Computed values

amorphous InGaZnO4, O atom (bonded to 1 In, 1 Ga and 2 Zn; 3.50 Å from the defect) at an O vacancy holding two H (charge +2; as one H on metal and a hydroxyl; the missing O was bonded to 2 In, 1 Ga and 1 Zn; nearest metals Ga at 2.0 Å, In at 2.2 Å, Zn at 2.5 Å, In at 2.5 Å and Zn at 3.2 Å)
functional: r²SCAN
remark: not checked against measurements; a learned potential made the glass; without the cell's charged background, about 0.2 eV higher per unit of positive charge; with the core hole its sign may differ
initial-state O 1s binding-energy shift (relative to its element's mean in the defect-free film): 0.57 eV
initial-state O 1s binding-energy shift (relative to the same atom without the defect): -0.17 eV